Computed values

compound, space group, case, method, remark, result
zinc-blende GeSi, #216, "Mg_{i} center, ordered model, charge +2, no free-carrier scattering, 1e20 defects/cm³", r2SCAN + T-matrix and Boltzmann transport, "this method missed its lab check on dopants that give free carriers; the real, disordered material conducts heat much less well", κL at 200 K 124 W m⁻¹ K⁻¹; κL at 400 K 66.8 W m⁻¹ K⁻¹; κL at 600 K 46.6 W m⁻¹ K⁻¹
N4Si3, #176, "β-Si3N4-type structure, in shear on (11-20) along [0001], other stresses relaxed", r²SCAN, -, relative change in shear-plane spacing at 21% shear strain -0.1 %; relative change in shear-plane spacing at 24.5% shear strain 0.0 %; relative change in shear-plane spacing at 26.2% shear strain 0.1 %; relative change in shear-plane spacing at 28% shear strain 0.4 %